Computed values

With r2SCAN+rVV10, we obtain for a two-dimensional (2D) nanosheet of GeSbSe (space group C2/m) (1 ML) (remark: doubtful: it includes the strain energy of another functional's geometry) a ΔE_f of 0.02 eV/atom.
With N12, we obtain for an In dopant on a Sn site in stannite Cu₂HgSnSe₄ (space group I-42m) (1 out of 5) a substitution energy E_sub of -0.02 eV.